Simulation summary

When tetragonal lithium aluminum disulfide in I-42d is calculated with r²SCANh, the E_f is -1.45 eV/atom.

We ran r2SCAN meta-GGA on triclinic Al3B2P5O20 in P1 and found that its E_f is -2.69 eV/atom.

When Rb3K7Cd3O8 in Cm is calculated with DFT (PBEsol), the E_f is -1.09 eV/atom.

We ran r2SCAN meta-GGA on trigonal Zr3Ti3B2S4 in P3m1 and found that its E_f is -1.45 eV/atom.